r²SCAN gives SrP6N12H4 (Fmm2) a 44 component of the elastic stiffness tensor in Voigt notation of 48.1 GPa, a 55 component of the elastic stiffness tensor in Voigt notation of 91.6 GPa and a 66 component of the elastic stiffness tensor in Voigt notation of 51.4 GPa.
r2SCAN+rVV10 gives C21H13N3O2 (P-1) a distance between the nearest carbon and hydrogen atoms of 1.08 Å, a distance between the nearest carbon and oxygen atoms of 1.22 Å, a distance between the nearest carbon and nitrogen atoms of 1.30 Å and a minimum C–C interatomic distance of 1.37 Å.
r²SCAN predicts that Ca3Cu9Ga2 (Immm) has an absorption cross section per unit volume of a small sphere in water from 400 to 700 nm of 27 μm²/μm³ and an absorption cross section per unit volume of a small sphere in water from 700 to 1350 nm of 4.2 μm²/μm³.
r²SCAN gives Ca2Mg3Au2 (C2/m) a distance between the nearest magnesium and gold atoms of 2.77 Å and a distance between the nearest calcium and gold atoms of 3.13 Å.
r²SCAN gives Ti3InCN (P-3m1) an interband part of Im ε(ω) at a photon energy of 3 eV of 12 and an interband part of Im ε(ω) at a photon energy of 5 eV of 9.1.
r2SCAN+rVV10 shifted to the HSE06 gap gives C8H20N6NiS2 (P-1) a lowest photon energy with direct absorption coefficient α_dir ≥ 1 μm⁻¹ of 3.72 eV, a calculated E_onset − Eg of 0.10 eV, a lowest photon energy with direct absorption coefficient α_dir ≥ 10 μm⁻¹ of 5.39 eV, an α_dir(589 nm) of 0.00 per μm and an ideal solar conversion efficiency of a 0.5 micron thick PV cell without phonon-assisted absorption of 0.4 %.
r2SCAN+rVV10 gives C9H4Br3N (P2_1/c) an electron DOS effective mass of 11 m_0, a conduction band effective density of states Nc at 300 K of 9e+20 cm⁻³, an energy offset of the second conduction band from the first of 0.00 eV, a hole effective mass mp* of 11 m_0, a valence-band density-of-states effective mass of 9.3 m_0 and an effective DOS Nv (T = 300 K) of 7.1e+20 cm⁻³.
r²SCAN predicts that CaRhGeSi2 (I4mm) has a lightness (L*) of 78, an a* value of 8, a CIELAB b* of 3 and a C* value in CIELAB color space of 8.
r2SCAN+rVV10 gives Zn3AsI2Cl (Pm) an I 5p orbital occupancy per atom of 5.5, an I 5p-band center vs. VBM (occupied states) of -2.73 eV, a Cl 3p orbital occupancy per atom of 5.7 and a Cl 3p-band center vs. VBM (occupied states) of -4.04 eV.
r2SCAN shifted to the HSE06 gap predicts that Fr2PbF6 (P-3m1) has a lowest photon energy with direct absorption coefficient α_dir ≥ 1 μm⁻¹ of 5.71 eV, a calculated E_onset − Eg of 0.12 eV, a lowest photon energy with direct absorption coefficient α_dir ≥ 10 μm⁻¹ of 5.96 eV, an α_dir(589 nm) of 0.00 per μm and an ideal solar conversion efficiency of a 0.5 micron thick PV cell without phonon-assisted absorption of 0.0 %.
HSE predicts that Ca3In2NpN6 (C2/m) has a calculated E_gap of 2.73 eV.
HSE gives Na2CaF4 (I4_1/amd) a calculated E_gap of 8.89 eV.